First-principles data

## SrAg₂GeS₂Se₂ [P1], P1 order with 50% unlike pairs
HSE06 hybrid DFT results
formation energy: -0.81 eV/atom

## Ba2PdAu3Ga4 [P-4m2]
PET-OMat-S (machine-learned potential) results
formation energy: -0.61 eV/atom